DFT results

hybrid DFT (HSE06) gives the (100) Sn2MnTe4 surface (space group C2/m) (13.5 Å film) (remark: doubtful: it includes the strain energy of another functional's geometry) a surface formation energy of 0.21 J/m^2. r²SCAN+rVV10 gives the (001) AuO surface (space group C2/c) (10.2 Å film) (remark: doubtful: it includes the strain energy of another functional's geometry) a surface formation energy of 1.33 J/m^2. SOGGA gives the (110) InSnI3 surface (space group C2/m) (4.3 Å film) (remark: doubtful: it includes the strain energy of another functional's geometry) a surface formation energy of 0.12 J/m^2. PET-OMat-S (machine-learned potential) gives the (100) Mo4Cr3 surface (space group I4/mmm) (6.0 Å film) a surface formation energy of 2.96 J/m^2. DFT-PBEsol predicts that the (10-11) Ni4Zn surface (space group R-3m) (4.3 Å film) has a surface formation energy of 2.27 J/m^2. DFT (r2SCAN) gives the (110) Hf2VZn surface (space group P4/mmm) (6.9 Å film) (remark: doubtful) a surface formation energy of 1.70 J/m^2. hybrid DFT (HSE06) predicts that the (100) Na2AgCl3 surface (space group I4/mmm) (7.8 Å film) has a surface formation energy of 0.29 J/m^2. rev-vdW-DF2 gives the (11-20) surface of LiSnBr3 (space group R3c) (10.8 Å film) (remark: doubtful: it includes the strain energy of another functional's geometry) a surface formation energy of 0.27 J/m^2. AM05 predicts that the (110) Au2AgAl surface (space group P4/mmm) (6.6 Å film) (remark: doubtful: it includes the strain energy of another functional's geometry) has a surface formation energy of 1.20 J/m^2. PET-OMat-S (machine-learned potential) predicts that the (001) Ti4In2C surface (space group I41/amd) (19.1 Å film) has a surface formation energy of 0.93 J/m^2. DFT (r2SCAN) gives the (11-20) AlGeP surface (space group P3m1) (7.8 Å film) a surface formation energy of 1.07 J/m^2. r²SCAN+SOC predicts that the (100) Mg2YAu2 surface (space group I4/mmm) (8.1 Å film) (remark: doubtful: it includes the strain energy of another functional's geometry) has a surface formation energy of 1.03 J/m^2. TM predicts that the (11-20) RuIr3 surface (space group R-3m) (6.7 Å film) (remark: doubtful: it includes the strain energy of another functional's geometry) has a surface formation energy of 3.63 J/m^2. hybrid DFT (HSE06) gives the (110) CaPdBi surface (space group F-43m) (11.8 Å film) (remark: doubtful: it includes the strain energy of another functional's geometry) a surface formation energy of 0.68 J/m^2. PET-OMat-S (machine-learned potential) gives the (100) Fe8Al2Si surface (space group C2/m) (10.0 Å film) a surface formation energy of 2.34 J/m^2. N12 predicts that the (010) Nb2WTiO8 surface (space group Cmmm) (10.3 Å film) (remark: doubtful: it includes the strain energy of another functional's geometry) has a surface formation energy of 0.82 J/m^2. PET-OMat-S (machine-learned potential) gives the (010) Pb2CdSeTe2 surface (space group Imm2) (12.4 Å film) a surface formation energy of 0.07 J/m^2. PET-OMat-S (machine-learned potential) gives the (110) ZrIrNiAl surface (space group F-43m) (6.6 Å film) a surface formation energy of 1.52 J/m^2. PET-OMat-S (machine-learned potential) predicts that the (100) CaAu2Al surface (space group Pnma) (11.2 Å film) has a surface formation energy of 1.01 J/m^2. rigid-ion Morse (force field) predicts that the (100) Ca4ZnO5 surface (space group I4) (11.0 Å film) has a surface formation energy of 1.05 J/m^2. DFT-PBEsol predicts that the (11-20) surface of Co2Ni2InSb (space group P-6m2) (6.4 Å film) (remark: not the ground state) has a surface formation energy of 1.38 J/m^2. DFT (r2SCAN) predicts that the (110) surface of In2SbTe (space group P4/mmm) (12.2 Å film) has a surface formation energy of 0.27 J/m^2. optB86b-vdW predicts that the (001) surface of YZr2N3 (space group I4/mmm) (20.9 Å film) (remark: doubtful: it includes the strain energy of another functional's geometry) has a surface formation energy of 1.89 J/m^2. PET-OMAD-S (machine-learned potential) gives the (010) surface of Ba5Ca (space group Amm2) (4.3 Å film) (remark: doubtful: the cells may differ in a second way, such as a distortion that only some of them made, so their differences needn't come from the stated change) a surface formation energy of 0.30 J/m^2.